Relaxed structures from a DFT study of O on As's site next to Sn on Ga's site in GaAs (F-43m)

They can include metastable forms, forms that only their symmetry keeps from distorting, and reference structures, such as a clean host or a free molecule. Many lattices were held, and may come from another functional. Learned potentials proposed many of the starting structures, and made any amorphous part.

A supercell with the defect (219 As, 220 Ga and 1 O atoms, charge +1), relaxed in r2SCAN:
440
Lattice="8.5021 17.0043 -14.1698 -17.0042 -14.1703 -8.5019 -5.6681 22.6724 5.6679" pbc="T T T"
As -7.042 4.245 -21.262
Ga -8.505 5.654 -19.852
Ga -5.668 8.51 -19.831
Ga -8.502 11.337 -19.837
As -9.913 4.244 -18.429
As -7.083 7.074 -18.432
As -9.919 9.915 -18.424
As -4.25 9.922 -18.416
As -7.085 12.754 -18.421
As -9.917 15.588 -18.421
Ga -11.447 22.952 -17.115
Ga -11.333 0.004 -17.006
Ga -8.498 2.832 -17.004
Ga -11.337 5.665 -17.009
Ga -5.668 5.674 -16.995
Ga -8.502 8.496 -17.01
Ga -2.834 8.505 -17
Ga -11.336 11.335 -17.005
Ga -5.669 11.338 -17.001
Ga -0.003 11.336 -17.004
Ga -8.5 14.171 -17.003
Ga -2.837 14.175 -17.002
Ga -11.333 16.998 -17
Ga -5.682 17.021 -17.003
Ga -8.552 19.892 -17.002
As -12.749 21.361 -15.675
As -12.751 -1.415 -15.59
As -9.917 1.418 -15.586
As -12.75 4.25 -15.586
As -7.086 4.251 -15.588
As -9.922 7.081 -15.59
As -4.25 7.089 -15.582
As -12.754 9.918 -15.587
As -7.086 9.915 -15.59
As -1.417 9.92 -15.584
As -9.919 12.753 -15.59
As -4.252 12.755 -15.586
As 1.415 12.753 -15.586
As -12.755 15.587 -15.588
As -7.087 15.593 -15.588
As -1.417 15.589 -15.586
As 4.243 15.588 -15.589
As -9.928 18.434 -15.595
As -4.252 18.425 -15.586
As -7.091 21.263 -15.592
As -9.926 24.131 -15.592
Ga -11.336 -2.832 -14.171
Ga -8.501 0.001 -14.168
Ga -11.333 2.835 -14.167
Ga -5.668 2.835 -14.17
Ga -14.17 5.669 -14.168
Ga -8.504 5.667 -14.17
Ga -2.834 5.668 -14.168
Ga -11.339 8.501 -14.168
Ga -5.669 8.504 -14.168
Ga 0 8.504 -14.167
Ga -14.169 11.337 -14.167
Ga -8.503 11.335 -14.172
Ga -2.835 11.338 -14.168
Ga 2.834 11.342 -14.168
Ga -11.336 14.17 -14.171
Ga -5.668 14.174 -14.169
Ga -0.002 14.173 -14.168
Ga 5.664 14.2 -14.162
Ga -14.168 17.008 -14.171
Ga -8.504 17.012 -14.172
Ga -2.834 17.006 -14.168
Ga 2.827 17.008 -14.168
Ga -5.672 19.84 -14.172
Ga -0.002 19.839 -14.171
Ga -11.336 19.892 -14.221
Ga -14.17 22.671 -14.173
Ga -8.515 22.67 -14.182
Ga -2.834 22.672 -14.171
Ga -5.659 25.507 -14.163
Ga -8.493 28.349 -14.161
Ga -11.313 25.529 -14.141
As -12.754 -4.251 -12.754
As -9.919 -1.416 -12.754
As -12.752 1.418 -12.752
As -7.083 1.418 -12.751
As -4.252 4.251 -12.753
As -7.087 7.084 -12.755
As -1.416 7.084 -12.751
As -9.92 9.918 -12.753
As -4.252 9.919 -12.752
As -12.752 12.754 -12.752
As -7.086 12.754 -12.756
As -1.417 12.754 -12.753
As 4.261 12.76 -12.755
As -15.584 15.59 -12.752
As -9.922 15.591 -12.759
As -4.251 15.589 -12.753
As 1.418 15.588 -12.751
As 7.191 15.591 -12.84
As -7.087 18.424 -12.755
As -1.416 18.422 -12.751
As 4.262 18.413 -12.762
As -12.75 18.453 -12.786
As 7.093 21.248 -12.76
As -15.583 21.258 -12.755
As -9.926 21.263 -12.759
As -4.254 21.256 -12.754
As 1.42 21.251 -12.756
As -12.75 24.094 -12.76
As -7.095 24.092 -12.763
As -1.416 24.088 -12.753
As 4.253 24.086 -12.754
As 1.419 26.923 -12.755
As -9.918 4.251 -12.749
As -12.76 7.084 -12.743
As -15.59 9.918 -12.749
As 1.42 9.919 -12.749
As -9.902 26.938 -12.731
As -4.246 26.925 -12.747
As -7.079 29.762 -12.745
Ga -11.338 17.019 -11.352
Ga 5.721 17.005 -11.388
Ga -14.175 -8.502 -11.332
Ga -11.337 -5.667 -11.337
Ga -14.171 -2.833 -11.336
Ga -8.504 -2.834 -11.337
Ga -11.335 0.001 -11.335
Ga -5.666 0.001 -11.335
Ga -14.171 2.834 -11.336
Ga -8.5 2.835 -11.333
Ga -11.337 5.668 -11.333
Ga -5.67 5.668 -11.336
Ga -14.185 8.502 -11.319
Ga -8.503 8.501 -11.335
Ga -2.834 8.502 -11.336
Ga -17.003 11.336 -11.329
Ga -11.336 11.337 -11.335
Ga -5.669 11.337 -11.336
Ga 0 11.338 -11.334
Ga -14.168 14.172 -11.334
Ga -8.504 14.172 -11.339
Ga -2.833 14.172 -11.335
Ga 2.84 14.175 -11.335
Ga -17.004 17.003 -11.335
Ga -5.669 17.005 -11.337
Ga 0.001 17.006 -11.333
Ga -14.168 19.839 -11.339
Ga -8.505 19.839 -11.341
Ga -2.835 19.839 -11.336
Ga 2.839 19.837 -11.338
Ga -11.339 22.678 -11.336
Ga -5.674 22.674 -11.341
Ga 0.002 22.671 -11.336
Ga 5.669 22.668 -11.339
Ga -8.494 25.506 -11.327
Ga -2.831 25.506 -11.333
Ga 2.834 25.505 -11.336
Ga -5.665 28.341 -11.332
Ga -0.001 28.337 -11.338
Ga -2.842 31.168 -11.341
As -15.583 -9.925 -9.914
As -12.755 -7.085 -9.921
As -15.588 -4.251 -9.919
As -9.921 -4.251 -9.92
As -12.754 -1.416 -9.921
As -7.086 -1.415 -9.921
As -15.591 1.418 -9.919
As -9.919 1.418 -9.917
As -4.247 1.417 -9.915
As -1.417 4.249 -9.917
As -12.758 4.251 -9.918
As -7.083 4.25 -9.916
As -15.619 7.089 -9.885
As -9.92 7.084 -9.917
As -4.252 7.084 -9.92
As 1.418 7.076 -9.909
As -12.755 9.918 -9.916
As -7.085 9.919 -9.919
As -1.417 9.918 -9.918
As -15.587 12.754 -9.916
As -9.919 12.755 -9.919
As -4.25 12.754 -9.921
As 1.421 12.756 -9.921
As -12.752 15.596 -9.925
As -7.087 15.588 -9.922
As -1.416 15.588 -9.919
As 4.285 15.594 -9.949
As -15.587 18.421 -9.92
As -9.922 18.423 -9.924
As -4.253 18.421 -9.92
As 1.422 18.421 -9.92
As -12.753 21.257 -9.92
As -7.089 21.256 -9.922
As -1.417 21.254 -9.919
As 4.252 21.253 -9.923
As -9.918 24.091 -9.919
As -4.253 24.09 -9.922
As 1.417 24.088 -9.919
As -7.08 26.925 -9.914
As -1.415 26.924 -9.917
As 4.252 26.923 -9.921
As -4.249 29.757 -9.914
As 1.416 29.755 -9.92
As -1.427 32.583 -9.915
As 4.25 32.582 -9.918
As 1.384 35.392 -9.893
Ga -16.999 -8.502 -8.503
Ga -14.171 -5.667 -8.502
Ga -17.003 -2.832 -8.5
Ga -11.338 -2.833 -8.502
Ga -14.172 0.001 -8.503
Ga -8.501 0.002 -8.5
Ga -17.003 2.838 -8.5
Ga -11.339 2.835 -8.501
Ga -5.666 2.834 -8.499
Ga -14.173 5.671 -8.5
Ga -8.502 5.668 -8.5
Ga -2.835 5.667 -8.503
Ga -11.336 8.501 -8.5
Ga -5.668 8.501 -8.502
Ga 0 8.501 -8.501
Ga -14.173 11.334 -8.501
Ga -8.501 11.337 -8.501
Ga -2.834 11.337 -8.502
Ga 2.834 11.338 -8.501
Ga -17.008 14.166 -8.5
Ga -11.336 14.173 -8.504
Ga -5.669 14.171 -8.505
Ga 0.002 14.172 -8.503
Ga -14.172 17.003 -8.501
Ga -8.505 17.004 -8.505
Ga -2.835 17.005 -8.503
Ga 2.851 17.006 -8.515
Ga -11.338 19.838 -8.502
Ga -5.669 19.838 -8.505
Ga 0.001 19.839 -8.501
Ga -8.503 22.673 -8.502
Ga -2.835 22.673 -8.503
Ga 2.834 22.671 -8.503
Ga -5.664 25.507 -8.5
Ga 0.002 25.507 -8.501
Ga -2.83 28.341 -8.499
Ga 2.835 28.338 -8.503
Ga 0.006 31.175 -8.501
Ga 2.864 34.005 -8.493
Ga -17.056 8.503 -8.448
As -12.739 -9.901 -7.07
As -15.587 -7.085 -7.083
As -9.918 -7.082 -7.085
As -18.421 -4.25 -7.085
As -12.754 -4.25 -7.085
As -15.588 -1.413 -7.082
As -9.92 -1.416 -7.087
As -18.421 1.427 -7.077
As -12.758 1.418 -7.085
As -7.081 1.417 -7.081
As -9.92 4.25 -7.085
As -4.248 4.248 -7.081
As -15.591 4.254 -7.083
As -12.755 7.084 -7.083
As -7.085 7.084 -7.083
As -1.417 7.081 -7.086
As -15.593 9.914 -7.079
As -9.918 9.919 -7.085
As -4.25 9.917 -7.085
As 1.416 9.918 -7.085
As -18.428 12.746 -7.078
As -12.755 12.753 -7.085
As -7.084 12.754 -7.085
As -1.416 12.755 -7.087
As -15.591 15.584 -7.084
As -9.919 15.587 -7.084
As -4.253 15.588 -7.088
As 1.427 15.589 -7.093
As -12.755 18.42 -7.084
As -7.087 18.421 -7.089
As -1.417 18.42 -7.087
As -9.92 21.255 -7.085
As -4.253 21.255 -7.087
As 1.417 21.255 -7.084
As -7.084 24.09 -7.087
As -1.417 24.09 -7.086
As -4.248 26.924 -7.083
As 1.418 26.923 -7.083
As -1.413 29.759 -7.082
As 1.422 32.601 -7.088
As -18.507 7.088 -6.979
Ga -11.338 -5.667 -5.668
Ga -19.836 -2.835 -5.666
Ga -14.17 -2.831 -5.666
Ga -8.505 -2.833 -5.669
Ga -17.002 0.005 -5.663
Ga -11.339 0.001 -5.669
Ga -5.667 0.002 -5.661
Ga -14.175 2.836 -5.667
Ga -8.503 2.834 -5.667
Ga -2.83 2.837 -5.662
Ga -17.007 5.666 -5.668
Ga -11.336 5.668 -5.668
Ga -5.668 5.667 -5.666
Ga 0.001 5.665 -5.667
Ga -14.17 8.5 -5.663
Ga -8.502 8.502 -5.667
Ga -2.834 8.499 -5.667
Ga 2.834 8.503 -5.667
Ga -17.017 11.323 -5.672
Ga -11.334 11.337 -5.669
Ga -5.667 11.336 -5.668
Ga 0 11.337 -5.668
Ga -14.177 14.163 -5.668
Ga -8.501 14.169 -5.669
Ga -2.835 14.172 -5.671
Ga 2.836 14.172 -5.669
Ga -11.34 17.001 -5.669
Ga -5.67 17.004 -5.672
Ga 0.003 17.005 -5.672
Ga -8.504 19.837 -5.671
Ga -2.833 19.84 -5.671
Ga -5.667 22.673 -5.67
Ga 0 22.674 -5.668
Ga -8.501 25.506 -5.669
Ga -2.831 25.508 -5.668
Ga -5.667 28.34 -5.666
Ga 0.003 28.341 -5.664
Ga -2.833 31.171 -5.663
Ga 0.003 34.012 -5.665
Ga -19.829 2.83 -5.636
Ga -19.949 8.39 -5.389
As -9.922 -4.248 -4.25
As -7.087 -1.416 -4.253
As -9.922 1.417 -4.253
As -12.756 4.252 -4.253
As -9.919 7.083 -4.251
As 1.416 7.083 -4.252
As -12.751 9.92 -4.252
As -7.083 9.918 -4.251
As -1.417 9.919 -4.251
As -9.918 12.753 -4.251
As -4.248 12.752 -4.252
As 1.417 12.754 -4.253
As -12.758 15.583 -4.251
As -7.083 15.586 -4.252
As -1.417 15.59 -4.253
As -9.922 18.42 -4.253
As -4.252 18.421 -4.256
As -7.086 21.255 -4.253
As -1.417 21.254 -4.252
As -4.251 24.09 -4.253
As -1.416 32.592 -4.251
As -12.761 -1.407 -4.249
As -4.24 1.414 -4.243
As -15.618 1.451 -4.245
As -7.083 4.248 -4.249
As -1.413 4.248 -4.245
As -18.507 4.355 -4.245
As -15.592 7.089 -4.248
As -4.25 7.08 -4.248
As -18.428 9.913 -4.21
As -15.598 12.742 -4.25
As 1.415 18.422 -4.249
As -1.416 26.921 -4.245
O -20.969 7.37 -3.966
Ga -22.392 8.39 -2.946
Ga -5.678 -2.834 -2.835
Ga -8.505 0.002 -2.835
Ga -2.837 0.008 -2.804
Ga -11.338 2.836 -2.836
Ga -5.664 2.833 -2.83
Ga -0.001 2.831 -2.833
Ga -14.17 5.673 -2.837
Ga -8.501 5.667 -2.834
Ga -2.832 5.665 -2.83
Ga -16.976 8.524 -2.812
Ga -11.335 8.502 -2.834
Ga -5.667 8.5 -2.833
Ga 0 8.502 -2.834
Ga -14.164 11.341 -2.835
Ga -8.501 11.334 -2.836
Ga -2.833 11.337 -2.832
Ga -19.815 11.364 -2.812
Ga -17 14.178 -2.836
Ga -11.338 14.168 -2.838
Ga -5.671 14.164 -2.839
Ga -0.001 14.171 -2.836
Ga -14.171 17.005 -2.837
Ga -8.51 16.996 -2.844
Ga -2.834 17.012 -2.836
Ga -11.343 19.835 -2.84
Ga -5.669 19.837 -2.844
Ga 0 19.842 -2.831
Ga -8.494 22.675 -2.832
Ga -2.831 22.676 -2.84
Ga -5.665 25.507 -2.832
Ga -2.835 28.325 -2.817
As -1.312 1.329 -1.412
As -7.087 1.417 -1.42
As -4.217 4.218 -1.413
As -9.92 4.25 -1.42
As -12.753 7.085 -1.417
As -7.077 7.075 -1.416
As -1.415 7.083 -1.415
As -15.568 9.933 -1.402
As -9.916 9.917 -1.419
As -4.25 9.918 -1.417
As -7.084 12.75 -1.418
As -12.752 12.756 -1.418
As -1.416 12.757 -1.414
As -9.922 15.585 -1.42
As -4.243 15.578 -1.425
As -12.757 18.421 -1.419
As -7.091 18.417 -1.429
As -1.42 18.428 -1.41
As -9.928 21.263 -1.426
As -4.25 21.255 -1.426
As -7.077 24.089 -1.406
As -1.424 24.083 -1.406
As -4.248 26.891 -1.385
As -1.419 29.754 -1.414
Ga -2.78 2.783 0
Ga -5.652 5.652 -0.001
Ga -8.499 8.498 0
Ga -2.833 8.502 0
Ga -11.336 11.334 -0.003
Ga -5.666 11.334 -0.001
Ga -14.172 14.171 -0.001
Ga -8.511 14.159 -0.009
Ga -2.831 14.171 0.008
Ga -11.346 16.997 -0.009
Ga -5.692 16.972 -0.033
Ga -8.536 19.814 -0.032
Ga -2.825 19.869 -0.004
Ga -5.637 22.681 -0.004
Ga -2.835 25.455 0.053
As -9.922 12.75 1.416
As -4.249 12.752 1.417
As -12.756 15.587 1.415
As -7.09 15.573 1.412
As -9.933 18.416 1.413
As -4.222 18.388 1.385
As -7.118 21.282 1.383
As -4.248 24.003 1.523
Ga -5.932 19.574 2.569
Ga -5.669 14.16 2.833
Ga -8.535 16.971 2.809

A supercell with the defect (220 As, 219 Ga and 1 Sn atoms, charge +1), relaxed in r2SCAN:
440
Lattice="8.5021 17.0043 -14.1698 -17.0042 -14.1703 -8.5019 -5.6681 22.6724 5.6679" pbc="T T T"
As -7.084 4.251 -21.254
Ga -8.503 5.668 -19.838
Ga -5.67 8.502 -19.839
Ga -8.502 11.336 -19.837
As -9.919 4.251 -18.421
As -7.085 7.085 -18.421
As -9.92 9.919 -18.421
As -4.253 9.919 -18.421
As -7.085 12.754 -18.422
As -9.919 15.588 -18.421
Ga -11.336 0.001 -17.002
Ga -8.502 2.834 -17.004
Ga -11.337 5.668 -17.003
Ga -5.67 5.667 -17.004
Ga -8.502 8.502 -17.003
Ga -2.845 8.502 -17.004
Ga -11.335 11.335 -17.002
Ga -5.67 11.338 -17.003
Ga -0.038 11.374 -16.976
Ga -8.502 14.17 -17.003
Ga -2.841 14.177 -17.001
Ga -11.334 17.003 -17.003
Ga -5.669 17.005 -17.003
Ga -8.502 19.838 -17.004
Ga -11.336 22.672 -17.004
As -12.753 -1.417 -15.587
As -9.919 1.417 -15.586
As -12.753 4.251 -15.586
As -7.085 4.25 -15.587
As -9.92 7.085 -15.588
As -4.252 7.084 -15.586
As -12.753 9.919 -15.587
As -7.085 9.918 -15.587
As -1.427 9.92 -15.586
As -9.919 12.753 -15.588
As -4.252 12.754 -15.587
As 1.416 12.764 -15.586
As -12.753 15.588 -15.587
As -7.085 15.587 -15.587
As -1.418 15.588 -15.587
As 4.252 15.588 -15.587
As -9.92 18.421 -15.587
As -4.25 18.421 -15.586
As -12.754 21.255 -15.586
As -7.085 21.255 -15.586
As -9.919 24.089 -15.587
Ga -11.336 -2.834 -14.169
Ga -8.502 0 -14.17
Ga -11.336 2.835 -14.169
Ga -5.669 2.833 -14.17
Ga -14.17 5.668 -14.169
Ga -8.503 5.668 -14.17
Ga -2.84 5.668 -14.169
Ga -11.336 8.502 -14.169
Ga -5.67 8.503 -14.168
Ga -14.168 11.334 -14.167
Ga -8.502 11.336 -14.169
Ga -2.842 11.343 -14.163
Ga -11.335 14.169 -14.169
Ga -5.669 14.172 -14.168
Ga -0.006 14.178 -14.163
Ga 5.669 14.176 -14.169
Ga -14.164 17.002 -14.163
Ga -8.502 17.004 -14.169
Ga -2.835 17.006 -14.168
Ga 2.833 17.006 -14.168
Ga -11.335 19.838 -14.17
Ga -5.668 19.838 -14.169
Ga -0.001 19.839 -14.17
Ga -14.169 22.673 -14.169
Ga -8.503 22.671 -14.171
Ga -2.835 22.671 -14.17
Ga -11.337 25.505 -14.171
Ga -5.674 25.499 -14.176
Ga -8.51 28.335 -14.176
Ga -0.036 8.529 -14.134
Ga 2.807 11.372 -14.134
As -12.754 -4.251 -12.753
As -9.919 -1.417 -12.753
As -12.753 1.417 -12.753
As -7.085 1.417 -12.752
As -4.252 4.25 -12.753
As -9.918 4.251 -12.752
As -12.753 7.085 -12.752
As -7.085 7.084 -12.754
As -15.587 9.919 -12.753
As -9.919 9.919 -12.753
As -4.252 9.918 -12.752
As -12.753 12.754 -12.752
As -7.085 12.753 -12.754
As -1.417 12.754 -12.753
As -15.586 15.587 -12.751
As -9.92 15.587 -12.754
As -4.251 15.587 -12.753
As 1.418 15.588 -12.752
As 7.086 15.587 -12.753
As -12.752 18.422 -12.753
As -7.085 18.421 -12.753
As -1.416 18.421 -12.752
As 4.251 18.421 -12.753
As -15.587 21.256 -12.753
As -9.92 21.255 -12.753
As -4.251 21.255 -12.752
As 1.416 21.255 -12.754
As 7.085 21.255 -12.753
As -12.753 24.09 -12.753
As -7.086 24.089 -12.752
As -1.416 24.089 -12.753
As 4.252 24.088 -12.754
As -9.92 26.922 -12.753
As -4.252 26.913 -12.754
As 1.426 26.914 -12.758
As -7.095 29.757 -12.754
As -1.427 7.08 -12.743
As 1.416 9.92 -12.742
As 4.255 12.763 -12.743
Ga -5.704 28.305 -11.362
Ga -14.171 -8.502 -11.337
Ga -11.337 -5.668 -11.337
Ga -14.17 -2.833 -11.336
Ga -8.502 -2.833 -11.337
Ga -11.336 0.001 -11.336
Ga -5.667 0.001 -11.337
Ga -14.17 2.834 -11.336
Ga -8.502 2.835 -11.335
Ga -11.336 5.668 -11.335
Ga -5.669 5.668 -11.335
Ga -14.17 8.502 -11.335
Ga -8.503 8.502 -11.336
Ga -2.84 8.505 -11.329
Ga -11.336 11.336 -11.335
Ga -5.669 11.338 -11.334
Ga -0.006 11.343 -11.328
Ga -14.169 14.169 -11.334
Ga -8.502 14.171 -11.336
Ga -2.836 14.173 -11.334
Ga 2.832 14.177 -11.329
Ga -17.003 17.004 -11.334
Ga -11.336 17.004 -11.335
Ga -5.668 17.005 -11.335
Ga -0.001 17.006 -11.334
Ga 5.668 17.005 -11.335
Ga -14.17 19.838 -11.335
Ga -8.502 19.838 -11.336
Ga -2.834 19.838 -11.335
Ga 2.834 19.839 -11.335
Ga -11.337 22.672 -11.336
Ga -5.669 22.671 -11.336
Ga 0.001 22.671 -11.335
Ga 5.669 22.672 -11.335
Ga -8.508 25.5 -11.338
Ga -2.834 25.496 -11.335
Ga 2.84 25.5 -11.333
Ga 0.037 28.304 -11.307
Sn -2.836 31.176 -11.338
As -15.587 -9.919 -9.918
As -12.756 -7.084 -9.922
As -15.587 -4.251 -9.919
As -9.921 -4.251 -9.919
As -12.753 -1.417 -9.92
As -7.086 -1.415 -9.921
As -15.588 1.417 -9.92
As -9.919 1.417 -9.919
As -4.251 1.417 -9.918
As -12.754 4.25 -9.919
As -7.084 4.25 -9.918
As -1.418 4.25 -9.919
As -15.588 7.085 -9.919
As -9.919 7.085 -9.918
As -4.253 7.084 -9.918
As 1.416 7.084 -9.918
As -12.753 9.92 -9.919
As -7.085 9.919 -9.919
As -1.418 9.918 -9.918
As -15.587 12.754 -9.919
As -9.919 12.754 -9.918
As -4.251 12.753 -9.92
As 1.418 12.754 -9.918
As -12.753 15.587 -9.918
As -7.086 15.587 -9.92
As -1.417 15.587 -9.919
As 4.252 15.589 -9.917
As -15.588 18.421 -9.919
As -9.92 18.421 -9.92
As -4.251 18.421 -9.919
As 1.418 18.421 -9.918
As -12.753 21.255 -9.919
As -7.086 21.255 -9.919
As -1.417 21.255 -9.919
As 4.25 21.255 -9.92
As -9.92 24.088 -9.919
As -4.251 24.089 -9.918
As 1.418 24.088 -9.92
As -7.095 26.913 -9.914
As -1.415 26.912 -9.917
As 4.252 26.923 -9.92
As 1.428 29.756 -9.918
As 4.252 32.592 -9.918
As 1.426 35.435 -9.915
As -4.331 29.675 -9.837
As -1.335 32.671 -9.838
Ga -17.004 -8.502 -8.501
Ga -14.171 -5.668 -8.503
Ga -17.004 -2.834 -8.501
Ga -11.337 -2.833 -8.503
Ga -14.17 0.001 -8.502
Ga -8.502 0.002 -8.503
Ga -17.004 2.835 -8.502
Ga -11.336 2.834 -8.502
Ga -5.668 2.835 -8.501
Ga -14.17 5.668 -8.502
Ga -8.502 5.669 -8.501
Ga -2.835 5.669 -8.501
Ga -17.004 8.502 -8.502
Ga -11.336 8.502 -8.502
Ga -5.669 8.503 -8.501
Ga -0.001 8.503 -8.5
Ga -14.17 11.336 -8.502
Ga -8.502 11.337 -8.502
Ga -2.835 11.338 -8.501
Ga 2.833 11.337 -8.5
Ga -17.004 14.17 -8.502
Ga -11.336 14.17 -8.502
Ga -5.668 14.171 -8.502
Ga -0.001 14.172 -8.501
Ga -14.17 17.004 -8.502
Ga -8.502 17.005 -8.502
Ga -2.834 17.005 -8.501
Ga 2.834 17.005 -8.5
Ga -11.336 19.838 -8.502
Ga -5.668 19.838 -8.502
Ga 0 19.838 -8.501
Ga -8.502 22.672 -8.502
Ga -2.833 22.671 -8.501
Ga 2.835 22.671 -8.501
Ga -5.668 25.501 -8.501
Ga 0.007 25.498 -8.495
Ga -2.806 28.304 -8.465
Ga 2.843 28.334 -8.495
Ga 0.037 31.146 -8.465
Ga 2.84 34.009 -8.502
As -12.754 -9.919 -7.085
As -15.587 -7.085 -7.085
As -9.93 -7.081 -7.097
As -18.421 -4.251 -7.085
As -12.754 -4.25 -7.086
As -15.587 -1.416 -7.085
As -9.92 -1.416 -7.087
As -18.421 1.417 -7.084
As -12.754 1.417 -7.086
As -7.085 1.417 -7.085
As -15.588 4.25 -7.086
As -9.919 4.25 -7.085
As -4.25 4.251 -7.084
As -18.421 7.085 -7.085
As -12.754 7.085 -7.085
As -7.085 7.084 -7.084
As -1.418 7.085 -7.086
As -15.587 9.919 -7.086
As -9.918 9.919 -7.085
As -4.251 9.918 -7.085
As 1.417 9.918 -7.085
As -18.422 12.753 -7.086
As -12.753 12.753 -7.084
As -7.084 12.753 -7.084
As -1.417 12.753 -7.086
As -15.588 15.587 -7.085
As -9.919 15.587 -7.084
As -4.252 15.587 -7.086
As 1.418 15.587 -7.085
As -12.754 18.421 -7.084
As -7.086 18.421 -7.086
As -1.418 18.421 -7.085
As -9.919 21.255 -7.085
As -4.252 21.255 -7.085
As 1.417 21.255 -7.085
As -7.086 24.089 -7.085
As -1.417 24.089 -7.084
As -4.255 26.913 -7.075
As 1.418 26.923 -7.084
As -1.415 29.756 -7.073
As 1.426 32.596 -7.076
Ga -11.343 -5.667 -5.669
Ga -19.836 -2.834 -5.667
Ga -14.171 -2.833 -5.668
Ga -8.503 -2.827 -5.668
Ga -17.004 0 -5.667
Ga -11.337 0.001 -5.668
Ga -5.667 0.002 -5.669
Ga -19.837 2.835 -5.668
Ga -14.171 2.834 -5.668
Ga -8.502 2.834 -5.668
Ga -2.834 2.835 -5.667
Ga -17.004 5.668 -5.669
Ga -11.336 5.668 -5.669
Ga -5.668 5.668 -5.668
Ga 0 5.668 -5.668
Ga -19.838 8.502 -5.669
Ga -14.171 8.501 -5.669
Ga -8.502 8.502 -5.668
Ga -2.834 8.503 -5.668
Ga 2.834 8.502 -5.668
Ga -17.006 11.335 -5.669
Ga -11.337 11.335 -5.67
Ga -5.667 11.336 -5.668
Ga 0 11.337 -5.667
Ga -14.172 14.169 -5.67
Ga -8.5 14.171 -5.669
Ga -2.833 14.171 -5.669
Ga 2.834 14.171 -5.667
Ga -11.335 17.006 -5.669
Ga -5.667 17.006 -5.669
Ga 0 17.005 -5.668
Ga -8.5 19.84 -5.669
Ga -2.833 19.839 -5.668
Ga -5.667 22.672 -5.668
Ga 0.001 22.671 -5.667
Ga -8.503 25.506 -5.667
Ga -2.831 25.5 -5.661
Ga -5.668 28.34 -5.662
Ga 0.007 28.334 -5.659
Ga -2.834 31.175 -5.657
Ga 0 34.009 -5.662
As -9.93 -4.24 -4.256
As -12.755 -1.415 -4.252
As -7.086 -1.416 -4.253
As -15.587 1.417 -4.25
As -9.92 1.417 -4.252
As -4.251 1.416 -4.251
As -18.422 4.25 -4.25
As -12.754 4.251 -4.252
As -7.085 4.25 -4.251
As -1.417 4.251 -4.25
As -15.587 7.085 -4.251
As -9.918 7.083 -4.252
As -4.251 7.084 -4.251
As 1.416 7.085 -4.252
As -18.421 9.919 -4.251
As -12.753 9.918 -4.252
As -7.084 9.918 -4.251
As -1.417 9.919 -4.251
As -15.589 12.753 -4.253
As -9.918 12.753 -4.252
As -4.249 12.752 -4.252
As 1.417 12.753 -4.252
As -12.754 15.588 -4.252
As -7.084 15.587 -4.251
As -1.418 15.587 -4.252
As -9.92 18.422 -4.251
As -4.252 18.421 -4.252
As 1.417 18.421 -4.251
As -7.085 21.255 -4.251
As -1.418 21.255 -4.251
As -4.252 24.088 -4.25
As -21.254 7.086 -4.25
As -1.417 26.923 -4.25
As -1.417 32.592 -4.25
Ga -5.668 -2.823 -2.834
Ga -8.504 0.002 -2.833
Ga -2.832 0.002 -2.834
Ga -11.337 2.834 -2.834
Ga -5.668 2.834 -2.834
Ga 0 2.835 -2.834
Ga -14.171 5.667 -2.835
Ga -8.502 5.667 -2.834
Ga -2.834 5.668 -2.833
Ga -17.006 8.5 -2.836
Ga -11.338 8.496 -2.84
Ga -5.667 8.502 -2.834
Ga 0 8.502 -2.834
Ga -19.839 11.335 -2.835
Ga -14.177 11.33 -2.842
Ga -8.502 11.336 -2.84
Ga -2.833 11.337 -2.834
Ga -17.011 14.168 -2.841
Ga -11.336 14.171 -2.845
Ga -5.662 14.173 -2.84
Ga 0 14.171 -2.834
Ga -14.171 17.005 -2.84
Ga -8.496 17.011 -2.842
Ga -2.833 17.006 -2.835
Ga -11.334 19.845 -2.841
Ga -5.666 19.84 -2.836
Ga 0.001 19.839 -2.834
Ga -8.5 22.674 -2.835
Ga -2.833 22.672 -2.834
Ga -5.668 25.507 -2.833
Ga 0.001 25.506 -2.833
Ga -2.833 28.34 -2.832
As -7.085 1.416 -1.418
As -1.416 1.417 -1.416
As -9.92 4.251 -1.418
As -4.252 4.251 -1.417
As -12.753 7.084 -1.418
As -7.085 7.084 -1.418
As -1.417 7.085 -1.416
As -15.588 9.919 -1.417
As -9.915 9.91 -1.427
As -4.251 9.919 -1.418
As -7.075 12.749 -1.427
As -12.755 12.752 -1.428
As -1.417 12.753 -1.416
As -9.919 15.588 -1.428
As -4.25 15.587 -1.417
As -12.759 18.431 -1.428
As -7.085 18.422 -1.417
As -1.418 18.421 -1.418
As -9.919 21.256 -1.418
As -4.251 21.255 -1.417
As -7.085 24.09 -1.417
As -1.417 24.09 -1.418
As -4.252 26.923 -1.418
As -1.418 29.757 -1.418
Ga 0.001 0.001 0
Ga -2.834 2.834 0
Ga -5.668 5.667 0
Ga -8.502 8.497 0
Ga -2.833 8.502 0.001
Ga -11.363 11.301 -0.036
Ga -5.662 11.336 0
Ga -14.208 14.143 -0.038
Ga -8.466 14.198 -0.036
Ga -2.832 14.172 0
Ga -11.309 17.042 -0.037
Ga -5.66 17.011 -0.006
Ga -8.496 19.846 -0.006
Ga -2.833 19.839 -0.001
Ga -5.666 22.674 -0.001
Ga -2.834 25.506 0
As -9.837 12.672 1.336
As -12.838 15.671 1.333
As -4.25 12.753 1.417
As -7.075 15.588 1.416
As -9.919 18.431 1.416
As -4.251 18.422 1.418
As -7.084 21.256 1.417
As -4.251 24.09 1.418
Ga -5.657 14.17 2.834
Ga -8.466 17.04 2.807
Ga -5.662 19.845 2.832
